DFT results

According to LAK on r²SCAN geometries, an O atom (bonded to 2 Ga and 1 Zn; 3.73 Å from the defect) at an O vacancy (charge 0; the missing O was bonded to 1 In and 1 Ga; nearest metals Ga at 1.6 Å, In at 1.7 Å, Ga at 2.8 Å, Zn at 3.0 Å and Ga at 3.7 Å) in non-crystalline In–Ga–Zn oxide with [In]:[Ga]:[Zn] = 1:4:1 (remark: such values missed their lab check; a learned potential made the glass) has a ¹⁷O QCC (C_Q) of 4.37 MHz. At the LAK on r²SCAN geometries level, an O atom (bonded to 2 In and 1 Ga; 2.95 Å from the defect) at an O vacancy (charge 0; the missing O was bonded to 1 In and 3 Zn; nearest metals In at 1.6 Å, Zn at 1.8 Å, Zn at 2.2 Å, Zn at 2.6 Å and In at 3.2 Å) in amorphous InGaZnO4 (remark: such values missed their lab check; a learned potential made the glass) shows a ¹⁷O QCC (C_Q) of -3.23 MHz. At the r²SCAN level, an O atom (bonded to 1 In, 1 Ga and 1 Zn; 3.30 Å from the defect) at an O vacancy (charge +2; the missing O was bonded to 1 In, 1 Ga and 2 Zn; nearest metals Zn at 1.9 Å, In at 2.4 Å, Zn at 2.8 Å, Ga at 2.8 Å and Ga at 3.6 Å) in non-crystalline In–Ga–Zn oxide with [In]:[Ga]:[Zn] = 2:1:1 (remark: such values missed their lab check; a learned potential made the glass; includes a lasting rearrangement of the glass) shows a ¹⁷O QCC (C_Q) of 5.68 MHz and a quadrupolar asymmetry parameter ηQ of 0.44. At the r²SCAN level, an O atom (bonded to 1 In and 4 Zn; 2.91 Å from the defect) at an O vacancy holding two H (charge +2; as one H on metal and a hydroxyl; the missing O was bonded to 1 In and 3 Zn; nearest metals Zn at 2.0 Å, Zn at 2.3 Å, Zn at 2.4 Å, In at 2.4 Å and Zn at 3.2 Å) in amorphous In-Zn mixed oxide with a molar In-to-Zn ratio of 1:3 (remark: such values missed their lab check; a learned potential made the glass) shows a ¹⁷O QCC (C_Q) of 1.66 MHz and a quadrupolar asymmetry parameter ηQ of 0.76. According to r²SCAN, an O atom (bonded to 2 In and 2 Zn at 2.02 to 2.21 Å) in non-crystalline In–Ga–Zn oxide with [In]:[Ga]:[Zn] = 5:1:3 (quenched structure 3, no defects) (remark: such values missed their lab check; a learned potential made the glass; the sign means little, as η is near 1) has a ¹⁷O QCC (C_Q) of -2.26 MHz and a quadrupolar asymmetry parameter ηQ of 0.97. According to r²SCAN, an O atom (bonded to 1 In and 3 Zn; to 1 In and 2 Zn without the defect; 2.76 Å from the defect) at interstitial H (charge -1; as a hydroxyl; nearest metals Zn at 2.4 Å, Zn at 2.4 Å, Zn at 2.5 Å, Ga at 2.8 Å and In at 3.0 Å) in amorphous In-Ga-Zn oxide (In:Ga:Zn = 1:1:2) (remark: such values missed their lab check; a learned potential made the glass; it may ionize in a larger cell; metals trap two of the electrons, and in HSE06 such forms are almost never as stable as charge +1) has a ¹⁷O QCC (C_Q) of 4.04 MHz and a quadrupolar asymmetry parameter ηQ of 0.35. At the r²SCAN level, an O atom (bonded to 2 In and 2 Zn; 2.58 Å from the defect) at an O vacancy holding one H (charge -1; as H on metal; the missing O was bonded to 3 In and 1 Zn; nearest metals In at 1.7 Å, In at 2.1 Å, In at 2.5 Å, In at 2.7 Å and Zn at 3.7 Å) in non-crystalline In–Ga–Zn oxide with [In]:[Ga]:[Zn] = 3:1:2 (remark: such values missed their lab check; a learned potential made the glass; it may ionize in a larger cell; metals trap two of the electrons, and in HSE06 such forms are almost never as stable as charge +1) shows a ¹⁷O QCC (C_Q) of -0.96 MHz and a quadrupolar asymmetry parameter ηQ of 0.79. According to HSE06 on r²SCAN geometries, an O atom (bonded to 2 In and 2 Zn; 2.96 Å from the defect) at interstitial H (charge -1; as a hydroxyl; nearest metals Zn at 2.3 Å, Zn at 2.4 Å, Zn at 2.5 Å, In at 2.8 Å and Zn at 3.0 Å) in amorphous In-Zn mixed oxide with a molar In-to-Zn ratio of 1:2 (remark: such values missed their lab check; a learned potential made the glass; metals trap two of the electrons, and in HSE06 such forms are almost never as stable as charge +1) has a ¹⁷O QCC (C_Q) of 3.46 MHz. At the LAK on r²SCAN geometries level, an O atom (bonded to 1 In, 1 Ga and 2 Zn at 1.86 to 2.23 Å) in non-crystalline In–Ga–Zn oxide with [In]:[Ga]:[Zn] = 1:1:4 (quenched structure 3, no defects) (remark: such values missed their lab check; a learned potential made the glass) shows a ¹⁷O QCC (C_Q) of 3.45 MHz. At the r²SCAN with semicore states level, an O atom (bonded to 4 In at 2.12 to 2.17 Å) in amorphous In-Ga-Zn oxide (In:Ga:Zn = 2:1:2) (defect-free, quenched sample 3) (remark: such values missed their lab check; a learned potential made the glass) shows a ¹⁷O QCC (C_Q) of 1.09 MHz. According to r²SCAN, an O atom (bonded to 3 In and 1 Ga; 3.07 Å from the defect) at an O vacancy holding two H (charge +2; as one H on metal and a hydroxyl; the missing O was bonded to 1 In and 2 Ga; nearest metals Ga at 1.8 Å, Ga at 1.9 Å, In at 2.4 Å, Ga at 3.4 Å and In at 3.8 Å) in amorphous In-Ga mixed oxide with a molar In-to-Ga ratio of 1:1 (remark: such values missed their lab check; a learned potential made the glass; the sign means little, as η is near 1) has a ¹⁷O QCC (C_Q) of 2.27 MHz and a quadrupolar asymmetry parameter ηQ of 0.96. According to LAK on r²SCAN geometries, an O atom (bonded to 3 In and 1 Ga; to 2 In and 1 Ga without the defect; 3.58 Å from the defect) at interstitial H (charge -1; as H on metal; nearest metals Ga at 1.8 Å, In at 2.0 Å, Zn at 2.4 Å, In at 2.5 Å and Ga at 2.8 Å) in non-crystalline In–Ga–Zn oxide with [In]:[Ga]:[Zn] = 3:2:1 (remark: such values missed their lab check; a learned potential made the glass; usually not the lowest form at this charge; includes a lasting rearrangement of the glass) has a ¹⁷O QCC (C_Q) of 3.36 MHz. At the r²SCAN level, an O atom (bonded to 4 Ga; 3.50 Å from the defect) at an O vacancy (charge +2; the missing O was bonded to 3 Ga; nearest metals Ga at 2.1 Å, Ga at 2.4 Å, Ga at 3.0 Å, Ga at 3.2 Å and Ga at 3.5 Å) in amorphous Ga2O3 (remark: such values missed their lab check; a learned potential made the glass; the structure isn't a minimum in HSE06; includes a lasting rearrangement of the glass) shows a ¹⁷O QCC (C_Q) of 2.78 MHz and a quadrupolar asymmetry parameter ηQ of 0.51. At the HSE06 on r²SCAN geometries level, an O atom (bonded to 1 Ga and 3 Zn; 2.85 Å from the defect) at an O vacancy (charge 0; the missing O was bonded to 1 In, 1 Ga and 1 Zn; nearest metals Ga at 1.6 Å, Zn at 1.8 Å, In at 2.0 Å, Zn at 3.4 Å and Ga at 3.5 Å) in amorphous In-Ga-Zn oxide (In:Ga:Zn = 1:2:1) (remark: such values missed their lab check; a learned potential made the glass) shows a ¹⁷O QCC (C_Q) of -1.25 MHz. According to r²SCAN, an O atom (neighbours Ga at 1.84 Å (which has 4 O), Zn at 1.88 Å (4 O), In at 2.13 Å (5 O); 3.94 Å from the defect) at interstitial H (charge -1; as H on metal; nearest metals Zn at 1.7 Å, Ga at 1.7 Å, Ga at 3.1 Å, Ga at 3.4 Å and Zn at 3.5 Å) in non-crystalline In–Ga–Zn oxide with [In]:[Ga]:[Zn] = 2:2:1 (remark: such values missed their lab check; a learned potential made the glass; usually not the lowest form at this charge) has a ¹⁷O QCC (C_Q) of 3.76 MHz and a quadrupolar asymmetry parameter ηQ of 0.39. At the HSE06 on r²SCAN geometries level, an O atom (bonded to 4 In; 3.41 Å from the defect) at interstitial H (charge -1; as a hydroxyl; nearest metals In at 2.6 Å, In at 2.7 Å, In at 2.7 Å, In at 2.8 Å and In at 2.9 Å) in amorphous In2O3 (remark: such values missed their lab check; a learned potential made the glass; it may ionize in a larger cell; metals trap two of the electrons, and in HSE06 such forms are almost never as stable as charge +1) shows a ¹⁷O QCC (C_Q) of -1.69 MHz.